Simulation summary

* Fe5Al4Si in P4/mmm, neutral V(Si), relative to the pure elements, supercell of 40 atoms: PET-OMat-S (machine-learned potential) formation energy 3.2 eV
* HfTi3Mo4C8 in P2/m, neutral V(C) (site 3 of 3), relative to the pure elements, supercell of 32 atoms: r2SCAN+SOC (remark: doubtful: it includes the strain energy of another functional's geometry) formation energy -0.1 eV
* WB4 in P63/mmc, neutral H(i), supercell of 40 atoms, under tungsten-rich conditions: r²SCAN formation energy 0.8 eV
* VCo2Ga3 in P4/mmm, neutral Co(V), relative to the pure elements, supercell of 24 atoms: PET-OMat-S (machine-learned potential) formation energy 0.3 eV
* Hf5ZrN4O6 in Cm, neutral Hf vacancy (site 3 of 5), 32-atom cell, from the pure elements: r²SCAN formation energy 14.0 eV
* MgPt2Al in I4/mmm, neutral Al vacancy, 32-atom cell, from the pure elements: HSE (remark: doubtful: it includes the strain energy of another functional's geometry) formation energy 2.0 eV
* LaRh6Se8 in R-3, neutral C(i), relative to the pure elements, supercell of 30 atoms: HSE (remark: doubtful: it includes the strain energy of another functional's geometry) formation energy 2.7 eV
* In2Al3As3Sb2 in Imm2, neutral As vacancy (site 1 of 3), 50-atom cell, from the pure elements: SevenNet-l3i5 (machine-learned potential) formation energy 2.0 eV